DFT results

When the gas-phase dissociative electron attachment e⁻ + PH2(OSiMe3) → PH2 + OSiMe3⁻ is calculated with PBE0-D3(BJ)//ωB97X-D3(BJ) (remark: not checked against measurements), the thermochemical reaction threshold ΔE(0 K) is 1.06 eV.

We ran r2SCAN-D4//ωB97X-D3(BJ) on the gas-phase dissociative ionization e⁻ + MgCp2 → MgCp + Cp⁺ + 2 e⁻ (remark: not checked against measurements) and found that its thermochemical reaction threshold ΔE(0 K) is 11.51 eV.

When an O atom (bonded to 2 In and 2 Ga; 2.71 Å from the defect) at an O vacancy (charge 0; the missing O was bonded to 1 In and 2 Ga; nearest metals Ga at 1.2 Å, In at 1.9 Å, Ga at 2.1 Å, Ga at 3.3 Å and Zn at 3.4 Å) in amorphous In-Ga-Zn-O (In:Ga:Zn = 2:1:2) is calculated with DFT-r2SCAN (remark: not checked against measurements; a learned potential made the glass; it may ionize in a larger cell; with the core hole its sign may differ), the initial-state O 1s core-level shift (CLS) from the mean O binding energy in the defect-free film is 0.34 eV and the change in the atom's initial-state O 1s binding energy on introducing the defect is 0.23 eV.

When gaseous cyclo[C(CO)CHCHCHCH] (N2 bath gas at 100 Pa, reactant at 10 Pa) is calculated with unimolecular rate theory on r2SCAN-D4//PBE0-D3(BJ) (remark: the same calculation in ωB97M-V missed its lab check on main-group rates; faster routes may be missing), the log10 of the upper-bound overall first-order rate of one-step unimolecular decomposition in s⁻¹ at 100 °C is -28.7, the log10 of the upper-bound overall first-order rate of one-step unimolecular decomposition in s⁻¹ at 200 °C is -18.7, the log10 of the upper-bound overall first-order rate of one-step unimolecular decomposition in s⁻¹ at 300 °C is -12.2, the log10 of the upper-bound overall first-order rate of one-step unimolecular decomposition in s⁻¹ at 400 °C is -7.7 and the temperature where the upper bound to the summed rate of one-step unimolecular decomposition pathways equals 0.01 s⁻¹ is 590 °C.

We ran r2SCAN on HSE06 geometries on interstitial Si in 4H-SiC (space group P63mc) (4H polytype, charge +3, spin 1/2, about C3v symmetry, nucleus: C with 4 Si at 1.89 to 1.91 Å, 2.68 Å from the atom with the most spin, mean of 3 alike) (remark: this charge is never the stable one) and found that its Voronoi spin population of the atom is 0.044 electrons.

When Pt5SiSb (space group P4/mmm) (relaxed using the r2SCAN functional) is calculated with PBEsol + Boltzmann transport with a constant mean free path (remark: the same calculation in r2SCAN missed its lab check), the initial slope dρ_H/dB of the ordinary Hall resistivity for B ∥ a at 295 K (negative if electron-like) is -4.53 ×10⁻¹⁰ m³/C, the 295 K low-field ordinary Hall coefficient (B along c, electrons negative, holes positive) is 2.27 ×10⁻¹⁰ m³/C and the ordinary Hall coefficient R0 in the weak-field limit at 295 K, averaged over directions (negative for electron-like carriers) is -2.27 ×10⁻¹⁰ m³/C.

When the gas-phase reaction Zr(NHtBu)(NMe2)3 → Zr(NH2)(NMe2)3 + Me2C=CH2 is calculated with r2SCAN-D4//PBE0-D3(BJ) (remark: not checked against measurements), the ΔrH(298 K) is 69.1 kJ mol⁻¹.

When Al interstitial in a-GeO2 (charge state +2, EF at midgap, averaged over the lowest-energy site of each cell) is calculated with PBEsol on r2SCAN geometries (remark: not checked against measurements; a learned potential made the glass), the solution energy with bulk aluminum as the reference state is -2.65 eV and the insertion energy relative to an isolated Al atom is -6.46 eV.

When dissociative ionization of gaseous CF3NF2 to CF3⁺ + NF2 + 2e⁻ by electron impact (parent molecule: pentafluoromethylamine) is calculated with B2GP-PLYP-D3(BJ)//ωB97X-D3(BJ) (remark: this method's mean absolute error is over its lab check's limit), the thermochemical reaction threshold ΔE(0 K) is 11.60 eV.

We ran DFT-HSE06 on substitutional N on the O site in amorphous In-Zn-O (In:Zn = 5:1) (O site, originally CN = 3 with r(O–In) = 2.04, 2.07, 2.11 Å) (remark: a learned potential made the glass; not checked against measurements, and a related check on crystals missed; the RPA puts such levels lower in energy; one site in one model) and found that its Ec − ε(+1/−1) is -0.11 eV.

We ran PBEsol on r2SCAN+rVV10 geometries on Gd_Hf–V_O complex at the 180° (010) domain wall in orthorhombic Pca2_1 Hf0.5Zr0.5O2 (for a complex in the +1 charge state at (0, 0, 0) and (0.25, -0.25, -0.25) of the nonpolar parent cell, one per 53 Å² of wall, 3-fold oxygen site, cation layers alternating along c, tetragonal distortion inverted, polar layers in registry, Pbca-like wall advancing as O moves through the cation plane) (remark: not checked against measurements) and found that its barrier to domain-wall motion in the defect-free reference, same wall area is 0.729 eV.

We ran PBE0-D3(BJ)/SMD//B3LYP-D4 on the aqueous cleavage of the Si-N bond of Si(NH2)2(OH)-NHSiH3 (a cluster model of silicon nitride) by water (helped by NH4⁺) (plus 3 explicit H2O, etchant conc. 1 M, proceeding associatively) (remark: this method missed its lab check; ωB97M-V's Si-N barriers are far below those from measured etch rates) and found that its Gibbs free energy barrier at 25 °C (largest rise from the reactants or any preceding minimum) is 43.6 kJ mol⁻¹ and its per-bond log10 TST rate (rate in s⁻¹) for 1 M etchant at T = 25 °C is 5.2.

We ran DFT-r2SCAN on Si on Zn's site in wurtzite ZnO (space group P63mc) (in its lowest form at each charge) (remark: not checked against measurements) and found that its P_min (q = +2, EF at VBM), lowest principal value of the elastic dipole tensor Pij (P > 0 for expansion) is 0.7 eV, its middle eigenvalue of the elastic dipole tensor, charge state +2, EF at the valence band maximum (positive for lattice expansion) is 2.5 eV and its largest principal value of the elastic dipole tensor in charge state +2 with the Fermi level at the VBM (positive for lattice expansion) is 2.5 eV.

We ran rev-vdW-DF2 on adsorbed layer of Br atoms on Al-terminated Al3Ti(110) (lateral cell area: 1.4 nm²) (remark: lies above a mixture of thinner and denser layers in rev-vdW-DF2) and found that its WF at 5.7 per nm² is 5.16 eV and its q_Bader per adsorbate (average, 5.7 nm⁻²) is -0.76 e.

When Cl interstitial migration in OsAl (space group Pm-3m) (highest-energy TS for 3D migration, Cl coordination: 3 Al + 2 Os) is calculated with DFT-r2SCAN, the vibrational quantum of Cl for the lower of two modes orthogonal to the reaction coordinate (rigid host) is 52 meV and the higher Cl vibrational frequency ħω normal to the jump path in a rigid host lattice is 61 meV.

When an O atom (bonded to 2 In and 1 Zn; 3.95 Å from the defect) at interstitial H (charge -1; as a hydroxyl; nearest metals Zn at 2.4 Å, Zn at 2.4 Å, Ga at 2.7 Å, In at 3.0 Å and Zn at 3.4 Å) in InGaZnO4 (amorphous, low density, 5.24 g/cm³) is calculated with LAK on r2SCAN geometries (remark: such values missed their lab check; a learned potential made the glass; metals trap two of the electrons, and in HSE06 such forms are almost never as stable as charge +1; includes a lasting rearrangement of the glass), the NQCC C_Q for ¹⁷O is 4.65 MHz.